Simulation summary

At the LDA on r2SCAN+rVV10 geometries level, a free-standing (101) slab of tetragonal (P42/nmc) HfO2 with 6 cation layers (indexed on a 3.6 × 3.6 × 5.2 Å cell, with 2 H2O taken up on each face, doped with 1 Al for Hf and 1 interstitial H per 45 Å² cell, dopants in the outermost cation layer at the face with the lower vacuum level before doping) (remark: not checked against measurements; the doped film is only metastable) shows an energy of solution of aluminum from corundum and H2O, forming monoclinic HfO2 of -0.306 eV per Al.